DFT results

Formula & Symmetry & System & Method & Remark & Result \\
\hline
ordered AlTe0.25S0.75 & Pm-3m & - & PBEsol & - & bulk modulus 74 GPa \\
InNa3Sb2 & P21/c & - & r2SCAN+rVV10 & - & formation energy -0.51 eV per atom \\
Sc8C3Se4O & R-3m & H_i⁰, 32-atom cell, from the pure elements & r²SCAN & - & formation energy 0.39 eV \\
CoYSi & P4/nmm & (100)-oriented surface, 3.9 Å film & LDA & - & work function 3.59 eV \\
CdAg2SiS3Se & Cm & (010)-oriented surface, 3.9 Å film & HISS+SOC & - & calculated smallest direct gap 3.531 eV \\
Cu3Au4Ni & Pmmm & Cu_Ni⁰, 32-atom cell & PBEsol & - & density of states within about 0.4 eV of the Fermi level 0.425 states/eV per atom \\
ordered Sn0.125Ge0.875 & C2/m & Bi_Sn, 1 in 4 & SCAN & - & density of states within about 0.4 eV of the Fermi level 0.147 states/eV per atom \\
Al2Ga4InAs7 & R3m & Al_As⁰ (site 1 of 7), 42-atom cell, from the pure elements & r2SCAN+D3(BJ) & doubtful: it includes the strain energy of another functional's geometry & formation energy 2.68 eV \\